Computed values

Compound & Symmetry & Case & Method & Result \\
\hline
HfO2 & #14 & baddeleyite-type, a < b < c setting, β = 100°, relaxed (pure) shear on the (110)[00-1] slip system & r2SCAN & volume change (at 12.2% shear strain) 1.9 % \\
GaAs & #216 & ordered alloy with C on 1 of 8 As sites, charge-neutral Ga8As7C cell with F-43m symmetry, under [111] uniaxial tensile stress, remaining stresses zero & r2SCAN & volume change (at 1% tensile strain) 0.6 %; volume change (at 2.5% tensile strain) 1.4 %; volume change (at 5% tensile strain) 2.8 %; volume change (at 7.5% tensile strain) 4.5 %; volume change (at 10% tensile strain) 6.4 %; volume change (at 12.5% tensile strain) 8.3 % \\